Compound & Space group & Theory & Remark & Result & lab value \\
\hline
La$_{2}$Mo$_{2}$O$_{7}$ & I4$_{1}$/a & r2SCAN+U & - & gap slope with pressure -14.1 meV/GPa; computed gap slope with log volume 2.57 eV; computed least direct gap slope with log volume 1.44 eV; log moment slope with log volume 0.18; hydrostatic bulk modulus 183 GPa & - \\
magnesium telluride & P4$_{2}$/mnm & r2SCAN+rVV10 & - & gap slope with pressure 103 meV/GPa; computed gap slope with log volume -3.42 eV; computed least direct gap slope with log volume -3.42 eV; hydrostatic bulk modulus 33.2 GPa & - \\
CaCu$_{2}$F$_{6}$ & I4/mmm & r2SCAN & - & gap slope with pressure -11.6 meV/GPa; computed gap slope with log volume 1.05 eV; computed least direct gap slope with log volume 1.05 eV; log moment slope with log volume 0.06; hydrostatic bulk modulus 90.5 GPa & - \\
Ca2ZnSbP & P21/m & r2SCAN+rVV10 & - & gap slope with pressure -39.8 meV/GPa; computed gap slope with log volume 1.54 eV; computed least direct gap slope with log volume 2.26 eV; hydrostatic bulk modulus 38.7 GPa & - \\
Ca$_{3}$HfSi$_{2}$O$_{9}$ & P2$_{1}$/c & r2SCAN & - & gap slope with pressure 35.5 meV/GPa; computed gap slope with log volume -4.08 eV; computed least direct gap slope with log volume -4.43 eV; hydrostatic bulk modulus 115 GPa & - \\
Ca$_{4}$FeN$_{4}$ & Ibca & r2SCAN & - & gap slope with pressure -8.2 meV/GPa; computed gap slope with log volume 0.79 eV; computed least direct gap slope with log volume 1.42 eV; log moment slope with log volume 0.20; hydrostatic bulk modulus 96.4 GPa & - \\
NaTbSi2O6 & P21/c & r2SCAN & 4f levels left out & gap slope with pressure 73.0 meV/GPa; computed gap slope with log volume -5.06 eV; computed least direct gap slope with log volume -5.01 eV; hydrostatic bulk modulus 69.3 GPa & - \\
peretaite (CaSb$_{4}$O$_{4}$(SO$_{4}$)$_{2}$(OH)$_{2}$·2H$_{2}$O) & - & r2SCAN+rVV10 & - & gap slope with pressure 31.5 meV/GPa; computed gap slope with log volume -1.41 eV; computed least direct gap slope with log volume -1.69 eV; hydrostatic bulk modulus 44.7 GPa & - \\
cubic perovskite TlCoF$_{3}$ & - & r2SCAN+U & - & gap slope with pressure -16.1 meV/GPa; computed gap slope with log volume 1.37 eV; computed least direct gap slope with log volume 1.12 eV; log moment slope with log volume 0.06; hydrostatic bulk modulus 85.3 GPa & - \\
Sr$_{3}$Te$_{2}$S & I4/mmm & r2SCAN+rVV10 & - & gap slope with pressure -74.7 meV/GPa; computed gap slope with log volume 2.99 eV; computed least direct gap slope with log volume 2.86 eV; hydrostatic bulk modulus 40.0 GPa & - \\
pyrochlore indium disilicate & - & r2SCAN & - & gap slope with pressure 32.5 meV/GPa; computed gap slope with log volume -8.55 eV; computed least direct gap slope with log volume -8.95 eV; hydrostatic bulk modulus 263 GPa & - \\
BaCo3(P2O7)2 & P21/c & r2SCAN+U & - & gap slope with pressure -0.1 meV/GPa; computed gap slope with log volume 0.01 eV; computed least direct gap slope with log volume 0.00 eV; log moment slope with log volume 0.00; hydrostatic bulk modulus 89.4 GPa & - \\
BaMgZnO$_{3}$ & Cmcm & r2SCAN & - & gap slope with pressure 49.0 meV/GPa; computed gap slope with log volume -5.72 eV; computed least direct gap slope with log volume -5.80 eV; hydrostatic bulk modulus 117 GPa & - \\
Na$_{3}$RuO$_{4}$ & C2/m & r2SCAN & - & gap slope with pressure -15.3 meV/GPa; computed gap slope with log volume 1.15 eV; computed least direct gap slope with log volume 1.07 eV; log moment slope with log volume 0.04; hydrostatic bulk modulus 75.1 GPa & - \\
Ag2MgTiS4 & I-4 & r2SCAN & - & gap slope with pressure -2.5 meV/GPa; computed gap slope with log volume 0.15 eV; computed least direct gap slope with log volume -0.38 eV; hydrostatic bulk modulus 60.2 GPa & - \\
Ca$_{2}$MgFe(CO$_{3}$)$_{4}$ & P$\bar{1}$ & r2SCAN+U & - & gap slope with pressure -19.7 meV/GPa; computed gap slope with log volume 1.88 eV; log moment slope with log volume -0.01; hydrostatic bulk modulus 95.5 GPa & - \\
ordered Sr$_{3.5}$Ca$_{0.5}$RhO$_{6}$ & R32 & r2SCAN & - & gap slope with pressure -9.7 meV/GPa; computed gap slope with log volume 1.05 eV; computed least direct gap slope with log volume 0.94 eV; log moment slope with log volume 0.13; hydrostatic bulk modulus 108 GPa & - \\
C$_{7}$H$_{11}$NO$_{5}$ & P$\bar{1}$ & r2SCAN+rVV10 & - & gap slope with pressure -102 meV/GPa; computed gap slope with log volume 1.78 eV; computed least direct gap slope with log volume 1.85 eV; hydrostatic bulk modulus 17.4 GPa & - \\
Cs$_{2}$As$_{2}$OF$_{10}$ & P2$_{1}$/m & r2SCAN & - & gap slope with pressure 29.1 meV/GPa; computed gap slope with log volume -0.37 eV; computed least direct gap slope with log volume -0.35 eV; hydrostatic bulk modulus 12.7 GPa & - \\
alpha-lithium nitride & - & r2SCAN & - & gap slope with pressure 51.0 meV/GPa; computed gap slope with log volume -2.87 eV; computed least direct gap slope with log volume -3.12 eV; hydrostatic bulk modulus 56.3 GPa & - \\
C$_{4}$H$_{6}$N$_{10}$ & P2$_{1}$/c & r2SCAN+rVV10 & - & gap slope with pressure -98.6 meV/GPa; computed gap slope with log volume 2.11 eV; computed least direct gap slope with log volume 2.25 eV; hydrostatic bulk modulus 21.4 GPa & - \\
rubidium hexafluorozirconate & P$\bar{3}$m1 & r2SCAN & - & gap slope with pressure -11.7 meV/GPa; computed gap slope with log volume 0.33 eV; computed least direct gap slope with log volume 0.40 eV; hydrostatic bulk modulus 28.0 GPa & - \\
Rb$_{2}$HgSe$_{2}$ & Ibam & r2SCAN+rVV10 & - & gap slope with pressure 96.9 meV/GPa; computed gap slope with log volume -2.13 eV; computed least direct gap slope with log volume -2.13 eV; hydrostatic bulk modulus 22.0 GPa & - \\
ordered Mg$_{0.75}$Cd$_{0.25}$Se & P$\bar{4}$3m & r2SCAN+rVV10 & - & gap slope with pressure 73.8 meV/GPa; computed gap slope with log volume -3.80 eV; computed least direct gap slope with log volume -3.80 eV; hydrostatic bulk modulus 51.4 GPa & - \\
GdLuO$_{3}$ & Pnma & r2SCAN & - & gap slope with pressure 4.9 meV/GPa; computed gap slope with log volume -0.76 eV; log moment slope with log volume 0.02; hydrostatic bulk modulus 157 GPa & - \\
Ba$_{2}$SrHf$_{2}$O$_{7}$ & I4/mmm & r2SCAN & - & gap slope with pressure 4.2 meV/GPa; computed gap slope with log volume -0.56 eV; computed least direct gap slope with log volume 0.33 eV; hydrostatic bulk modulus 135 GPa & - \\
Sr2VS4 & Pnn2 & r2SCAN+rVV10 & - & gap slope with pressure -19.1 meV/GPa; computed gap slope with log volume 0.74 eV; computed least direct gap slope with log volume 0.74 eV; log moment slope with log volume 0.11; hydrostatic bulk modulus 38.7 GPa & - \\
osmium tetrachloride & Cmmm & r2SCAN+rVV10 & - & gap slope with pressure -77.5 meV/GPa; computed gap slope with log volume 1.41 eV; computed least direct gap slope with log volume 1.46 eV; log moment slope with log volume 0.19; hydrostatic bulk modulus 18.2 GPa & - \\
Na(H3PO4)(HSO4) & P21 & r2SCAN+rVV10 & - & gap slope with pressure 122 meV/GPa; computed gap slope with log volume -3.56 eV; computed least direct gap slope with log volume -3.53 eV; hydrostatic bulk modulus 29.1 GPa & - \\
lithium zinc phosphate & Pna2$_{1}$ & r2SCAN & - & gap slope with pressure 50.7 meV/GPa; computed gap slope with log volume -2.96 eV; computed least direct gap slope with log volume -2.70 eV; hydrostatic bulk modulus 58.4 GPa & - \\
KBr & Pm-3m & r2SCAN+rVV10 & - & gap slope with pressure 185 meV/GPa; computed gap slope with log volume -3.91 eV; computed least direct gap slope with log volume -4.24 eV; hydrostatic bulk modulus 21.1 GPa & bulk modulus 17 GPa (CsCl structure, high-pressure phase, equation-of-state fit extrapolated to zero pressure, high-pressure X-ray diffraction); KBr (NaCl structure, Fm-3m): pressure slope of the gap 180 meV/GPa (from exciton energy shift) \\
Ba$_{2}$CrWO$_{6}$ & I4/mmm & r2SCAN+U & - & gap slope with pressure -85.5 meV/GPa; computed gap slope with log volume 10.3 eV; computed least direct gap slope with log volume 9.14 eV; log moment slope with log volume 0.18; hydrostatic bulk modulus 120 GPa & - \\